Simulation summary

| crystal | space group | case | method | strain energy [meV atom⁻¹] | ⟨σ_∥⟩ (tension positive) [GPa] |
|---|---|---|---|---|---|
| AgCu2AuSn2 | I4mm | +2% biaxial strain in the (100) plane, other dimensions held | PET-MAD-S 1.6 (machine-learned potential) | 8.910 | 3.675 |